Simulation summary

compound, space group, system, method, remark, result
gadolinium ditelluride (GdTe₂), No. 129, -, DFT-PBEsol, doubtful, density of states within about 0.2 eV of the Fermi energy 0.672 states/eV per atom
Rb₂Sc₂Bi₂Te, No. 139, lattice parameters set to Rb₂Sc₂Bi₂Se values, optB88-vdW, -, density of states within about 0.2 eV of the Fermi energy 0.239 states/eV per atom
WMoIrCu, Pmm2, at 20 GPa, DFT-r2SCAN, -, density of states within about 0.2 eV of the Fermi energy 0.598 states/eV per atom; Fermi-surface average of vF 4.534 10⁵ m/s
TiMnTe₄, No. 12, at 2 GPa, optB88-vdW, -, density of states within about 0.2 eV of the Fermi energy 0.462 states/eV per atom; spin polarisation near the Fermi level 48.80 %; largest local magnetic moment (spin contribution) 3.232 μB
KReBr₆, No. 148, -2% (0001) biaxial strain, DFT (LDA), -, density of states within about 0.2 eV of the Fermi energy 0.598 states/eV per atom; spin polarisation near the Fermi level 96.01 %; largest local magnetic moment (spin contribution) 1.431 μB
Mn3Al2Si, Cmmm, -, HSEsol, -, density of states within about 0.2 eV of the Fermi energy 0.429 states/eV per atom; spin polarisation near the Fermi level -48.51 %; largest local magnetic moment (spin contribution) 3.717 μB
thallium(I) selenide (Tl₂Se), No. 164, -, DFT (LDA), -, density of states within about 0.2 eV of the Fermi energy 0.070 states/eV per atom
TiNb2Cu, P4mm, -, PBEsol+SOC, -, density of states within about 0.2 eV of the Fermi energy 0.973 states/eV per atom; Fermi-surface average of vF 3.274 10⁵ m/s
TlHgBr3, Pm-3m, -, DFT (LDA), -, density of states within about 0.2 eV of the Fermi energy 0.166 states/eV per atom
WSnS₂Se₂, No. 164, -, r2SCAN+rVV10, -, density of states within about 0.2 eV of the Fermi energy 0.240 states/eV per atom
Pd₅Ag₂As, No. 139, -1.5% (110) biaxial strain, DFT-PBEsol, -, density of states within about 0.2 eV of the Fermi energy 0.488 states/eV per atom; energy relative to the unstrained structure 2.618 meV/atom; average in-plane stress (tensile positive) -1.681 GPa
antiperovskite Sc3InN, Pm-3m, +1.2% biaxial strain in the (111) plane, DFT-r2SCAN, -, density of states within about 0.2 eV of the Fermi energy 0.493 states/eV per atom; energy relative to the unstrained structure 3.874 meV/atom; average in-plane stress (tensile positive) 3.003 GPa
BiVH₆, No. 148, -, PBEsol+SOC, -, density of states within about 0.2 eV of the Fermi energy 0.746 states/eV per atom; largest local magnetic moment (spin contribution) 1.726 μB; largest orbital moment magnitude on any atom 0.078 μB
Zr₂MoSb, No. 123, -, WC, -, density of states within about 0.2 eV of the Fermi energy 0.693 states/eV per atom; Fermi-surface average of vF 4.112 10⁵ m/s
Au₆InSn, No. 65, -, DFT-PBEsol, -, density of states within about 0.2 eV of the Fermi energy 0.362 states/eV per atom
Ti2V2Si2C, Cm, at 12 GPa, DFT (LDA), -, density of states within about 0.2 eV of the Fermi energy 0.646 states/eV per atom
LuMn₂B₆, No. 71, -, TM, -, density of states within about 0.2 eV of the Fermi energy 0.406 states/eV per atom; spin polarisation near the Fermi level -17.81 %; largest local magnetic moment (spin contribution) 1.065 μB
V₅Mo₃, No. 123, under uniaxial strain of -1.2% in the [001] direction, DFT-PBEsol, -, density of states within about 0.2 eV of the Fermi energy 0.991 states/eV per atom; energy relative to the unstrained structure 1.679 meV/atom; tension-positive uniaxial stress -3.496 GPa
BaNbAs2, R-3m, on the lattice of BaNbP2, OFR2, -, density of states within about 0.2 eV of the Fermi energy 0.611 states/eV per atom; Fermi-surface average of vF 3.635 10⁵ m/s
TaHf₂S₂Se₄, No. 8, -, vdW-DF3-opt1, -, density of states within about 0.2 eV of the Fermi energy 0.385 states/eV per atom
ScPdGa, No. 189, -, DFT-PBEsol, -, density of states within about 0.2 eV of the Fermi energy 0.660 states/eV per atom
Mo₂IrPt₅, No. 38, "(001) biaxial strain, ε∥ = +2%, ε⊥ = 0", SOGGA, -, density of states within about 0.2 eV of the Fermi energy 0.830 states/eV per atom; energy relative to the unstrained structure 24.81 meV/atom; average in-plane stress (tensile positive) 12.97 GPa
ZrNi₆Zn, No. 187, -, DFT-r2SCAN, -, density of states within about 0.2 eV of the Fermi energy 0.882 states/eV per atom; spin polarisation near the Fermi level -50.86 %; largest local magnetic moment (spin contribution) 0.160 μB
MgGa2, I4/mmm, -, SCAN, -, density of states within about 0.2 eV of the Fermi energy 0.354 states/eV per atom